Compound & Symmetry & Theory & Bulk modulus [GPa] \\
\hline
NbB₄ & P6₃/mmc, hexagonal & DFT-HSE06 & 263 \\
YTi₂ & R3̄m, rhombohedral & MACE-MPA-0 (machine-learned potential) & 66 \\
In2Ga3P5 & R3m & PET-OMAD-S (machine-learned potential) & 71 \\
Ti2AuAgAl2 & P-6m2 & DFT-PBEsol & 133 \\